Within DFT-LDA, Au substituting for Ni in NiAgCu2Al6 (P3m1) (1 in 4) is found to have a D(E) averaged from about 0.4 eV below to about 0.4 eV above EF of 0.286 states/eV per atom. Within DFT (PBEsol), the neutral Y_Fe defect in Y2Fe2CSi2 (C2/m, #12) (calculated in a cell of 28 atoms) is found to have a D(E) averaged from about 0.4 eV below to about 0.4 eV above EF of 0.557 states/eV per atom. Within DFT (r2SCAN), Ta7NbN4 (P3m1, #156) is found to have a D(E) averaged from about 0.4 eV below to about 0.4 eV above EF of 0.416 states/eV per atom. Within DFT (r2SCAN), Zr substituting for La in LaNi4Si (Cmmm) (1 in 6) is found to have a D(E) averaged from about 0.4 eV below to about 0.4 eV above EF of 0.611 states/eV per atom. The Si_Ga defect in GaAlAs2 (P-3m1, #164) (1/9 substitution) was studied in hybrid DFT (HSE06), where its D(E) averaged from about 0.4 eV below to about 0.4 eV above EF equals 0.263 states/eV per atom. The Ag_Pd defect (12-fold site) in Pd5InGe (P4/mmm, #123) (1/20 substitution) was studied in optPBE-vdW, where its D(E) averaged from about 0.4 eV below to about 0.4 eV above EF equals 0.301 states/eV per atom. Ta substituting for Sr in SrLa4 (I4/mmm) (1 in 5) was studied in DFT (r2SCAN), where its D(E) averaged from about 0.4 eV below to about 0.4 eV above EF equals 1.439 states/eV per atom. Within HSE12s, Mg2HfIn (P4/mmm, #123) is found to have a D(E) averaged from about 0.4 eV below to about 0.4 eV above EF of 0.373 states/eV per atom.